{"formula": "CrRh2Te4", "sg": "C2/m", "case": "(001) surface, 5.9 Å film", "xc": "PBEsol", "net magnetic moment μ [μB per atom]": 0.4}
{"formula": "CaBiBS4", "sg": "#12", "case": "atomically thin sheet, 2L", "xc": "TASK", "electron affinity [eV]": 3.2}